Q: What does ωB97M-V//ωB97X-D3(BJ) give for gaseous BCl2(NHMe) (name: dichloro(methylamino)borane) (remark: the ion is at best metastable)?
A: The B 2p contribution to the orbital occupied by the extra electron at the optimized anion geometry is 36 %, the B 2s contribution to the orbital occupied by the extra electron at the optimized anion geometry is 17 %, the Cl 3p contribution to the orbital occupied by the extra electron at the optimized anion geometry is 14 %, the N 2p contribution to the orbital occupied by the extra electron at the optimized anion geometry is 10 %, the share of the attached electron's orbital in the relaxed anion not accounted for by the isolated atoms' occupied shells is 20 % and the root-mean-square orbital radius r$_{rms}$ of the excess electron (relaxed anion) is 2.2 Å.

Q: What does ωB97M-V//ωB97X-D3(BJ) give for gaseous BF2Br (name: bromodifluoroborane) (remark: the ion is at best metastable)?
A: The B 2p contribution to the orbital occupied by the extra electron at the optimized anion geometry is 32 %, the B 2s contribution to the orbital occupied by the extra electron at the optimized anion geometry is 29 %, the Br 4p contribution to the orbital occupied by the extra electron at the optimized anion geometry is 14 %, the F 2p contribution to the orbital occupied by the extra electron at the optimized anion geometry is 11 %, the share of the attached electron's orbital in the relaxed anion not accounted for by the isolated atoms' occupied shells is 14 % and the root-mean-square orbital radius r$_{rms}$ of the excess electron (relaxed anion) is 1.9 Å.